Simulation summary

| Compound | System | Method | Remark | Polymorph energy of the bulk from which the slab was cut, measured from the monoclinic (P21/c) bulk [meV per cation] |
|---|---|---|---|---|
| polar o-phase (Pca21) Hf0.5Zr0.5O2 (101) film with 8 layers of metal ions and vacuum on both sides | polar axis along c, alternating Hf and Zr planes, 3 NH3 adsorbed per 37 Å² surface cell on each side | PBEsol on r²SCAN+rVV10 geometries | not checked against measurements | 55.2 |